Calculated properties

According to DFT (PBEsol), Li2CuVS3Se (space group Cm) has a transverse acoustic velocity v$_{T}$ in polycrystalline form of 1.765 km/s and a θ$_{D}$ from elastic constants of 204.7 K.
According to DFT (PBEsol), Al$_{2}$GeMgN$_{4}$ (space group I$\bar{4}$2m) has an elastic stiffness c33 of 234.7 GPa, an elastic stiffness c44 of 156.0 GPa, a ν (Hill average) of 0.268, a polycrystalline longitudinal sound velocity of 8.995 km/s, a transverse acoustic velocity v$_{T}$ in polycrystalline form of 5.062 km/s and a θ$_{D}$ from elastic constants of 751.9 K.